Calculated properties

compound & system & method & remark & average volume per cation in the transition-state structure [Å3] & c/a ratio in the transition-state geometry & calculated bandgap energy (at the transition state) [eV] \\
\hline
wurtzite GaN with Gd on 16.7% of the cation sites & (0001) film at -2% biaxial strain, one quasi-random Ga40Gd8N48 cell, lowest unconstrained path found for polarization reversal in 48 formula units & r²SCAN+rVV10 & 4f levels left out & 24.54 & 1.691 & 2.02 \\